First-principles data

| formula | case | functional | remark | quadrupole coupling C_Q of ⁷¹Ga [MHz] |
|---|---|---|---|---|
| amorphous In-Ga oxide (In:Ga = 1:5) | Ga atom (bonded to 4 O; 3.61 Å from the defect) at an O vacancy (charge 0; the missing O was bonded to 1 In and 2 Ga; nearest metals Ga at 1.3 Å, Ga at 1.8 Å, In at 2.4 Å, Ga at 3.3 Å and Ga at 3.6 Å) | LAK on r2SCAN geometries | such values missed their lab check; a learned potential made the glass | 22.5 |